According to rev-vdW-DF2, SiH$_{3}$ on Cl/Rh(111) at an Cl precoverage of 7.0 atoms/nm² (1.01 nm² cell) (remark: an adsorbed state may be short-lived) has a nearest-neighbour Si_ads–Rh_surf distance of 2.29 Å, a nearest-neighbour H_ads–Rh_surf distance of 1.63 Å and a maximum Si–H bond distance in the adsorbate of 1.84 Å.